| compound | symmetry | system | method | result |
|---|---|---|---|---|
| 1T-TiS2 | - | sheared by +2.25% between the [11-20] and [1-100] axes | r2SCAN+D3(BJ) | average distance from each atom to its closest neighbor 2.405 angstrom; shortest bond length from Ti to its first coordination sphere 2.405 angstrom; d_max from Ti to its first coordination shell 2.426 angstrom |
| cubic NbSnBa2O6 | Fm-3m, cubic | in the unit cell of Ba2SnBiO6 | DFT-r2SCAN | average distance from each atom to its closest neighbor 2.235 angstrom; Nb-site bond length averaged over the 6 nearest neighbours 2.009 angstrom |
| 3R-GaSe | - | sheared by +1.5% between the [11-20] and [1-100] axes | HSE06+D3 | average distance from each atom to its closest neighbor 2.450 angstrom; shortest bond length from Se to its first coordination sphere 2.452 angstrom; d_max from Se to its first coordination shell 2.463 angstrom |
| orthorhombic CuRhMoW | Pmmm, orthorhombic | in the unit cell of WMoRhPt | DFT-r2SCAN | average distance from each atom to its closest neighbor 2.717 angstrom; Cu-site bond length averaged over the 12 nearest neighbours 2.761 angstrom |